formula	symmetry	case	functional	volume [Å^3/atom]
Mn2FeNi	P4/mmm	+1.5% biaxial strain in the (100) plane	PET-MAD-S 1.6 (machine-learned potential)	10.4
YInAl₆O₁₂	P1	-	GGA-PBE	11.1